{"compound": "amorphous SiO2 with 4.1 OH per nm²", "system": "Hf(NO3)4 adsorbed, 1.45 nm² cell", "method": "transition-state theory on r²SCAN+rVV10", "remark": "not checked against measurements; one patch of a glass that a learned potential made; the slab has a lower form", "Arrhenius desorption activation energy of the intact molecule at 250 °C [eV]": 1.48, "log10 A (s⁻¹), molecular desorption, 250 °C": 20.7, "log10(k_des/s⁻¹) for molecular desorption at 150 °C": 3.1, "log10(k_des/s⁻¹) for molecular desorption at 250 °C": 6.4, "log10(k_des/s⁻¹) for molecular desorption at 350 °C": 8.7, "log10(k_des/s⁻¹) for molecular desorption at 450 °C": 10.3}
{"compound": "cleavage of the Si–Si bond in the Si cluster model SiH2(OH)-SiH2SiH3 by aqueous OH⁻", "system": "3 further explicit waters, etchant at 1 mol/L, associative path", "method": "r²SCAN-D4/SMD//B3LYP-D4", "remark": "this method missed its lab check; in ωB97M-V/SMD it lies below a neighboring minimum, so is no barrier from that side", "free energy of the second transition state (Si–Si bond breaking) with respect to the isolated reactants at 25 °C [kJ mol⁻¹]": 16.7}
{"compound": "Ni2Si", "space_group": "Pnma", "system": "P on Ni's site, the 4c Ni site whose nearest neighbor is Si at 2.32 Å", "method": "PBEsol + defect scattering theory", "remark": "not checked against measurements", "orientationally averaged specific residual resistivity (dilute limit) [μΩ cm per at.%]": 28.3}
{"compound": "dissociative attachment process e + CF2Cl → F⁻ + CFCl in the gas phase", "method": "r²SCAN-D4//ωB97X-D3(BJ)", "remark": "not checked against measurements", "thermodynamic threshold energy at 0 K [eV]": 0.96}